Calculated properties

Crystal; Space group; Theory; Remark; Formation energy [eV per atom]
VPt3S3Se5; P3m1, #156; rVV10; -; -0.44
AuInGeSe4; I-4, #82; MS2; doubtful: it includes the strain energy of another functional's geometry; -0.27
potassium indium bismuth bromide K2InBiBr6; R3, #146; r²SCAN; -; -1.41
titanium niobium oxide TiNbO4; C2/m, #12; LDA; doubtful: it includes the strain energy of another functional's geometry; -3.24
AuNiPd2 intermetallic; P3m1, #156; PET-OMat-S (machine-learned potential); -; 0.05
ScAuPd4; F-43m; HSE06; -; -0.57
Hf3Fe4Sn intermetallic; R-3m, #166; r2SCAN+rVV10; -; -0.12
palladium nickel platinum germanide Pd2NiPtGe2; P-4m2, #115; SCAN; doubtful: it includes the strain energy of another functional's geometry; -0.54
Ca2CrO3Br; P4/nmm, #129; LDA; not the ground state; -2.70
FeCu2Ga3 intermetallic; P4/mmm, #123; LDA; -; -0.10
Co4Ni3Cu intermetallic; P2/m, #10; vdW-DF2; doubtful: it includes the strain energy of another functional's geometry; 0.14
nickel cobalt silicide NiCo2Si2; Pmma, #51; PET-OMat-S (machine-learned potential); -; -0.45